Computed values

DD-RSH-CAM gives Au replacing Cd (Au_Cd) in cubic CdMg3Te4 in P-43m, cubic (an ordered alloy) (remark: this charge state isn't settled) a r_min(Au–Te), charge state q = +3 of 2.59 Å, an off-center displacement of Au (charge state +3) of 0.95 Å, a r_min(Au–Te), charge state q = -1 of 2.78 Å and an off-center displacement of Au (charge state -1) of 0.02 Å.